DFT results

According to B2GP-PLYP-D3(BJ)//ωB97X-D3(BJ), gaseous WCl5(NHMe2)⁻ (triplet, anion of: pentachloro(dimethylamine)tungsten) (remark: the singlet is spin-contaminated, so the true gap is probably about twice this) has an electronic energy of the singlet state with respect to the triplet state of 0.34 eV.
According to r²SCAN-D4//ωB97X-D3(BJ), gaseous Ti(SH)⁺ (triplet, cation of: (sulfanyl)titanium) (remark: the singlet is spin-contaminated, so the true gap is probably about twice this) has an electronic energy of the singlet state with respect to the triplet state of 0.52 eV.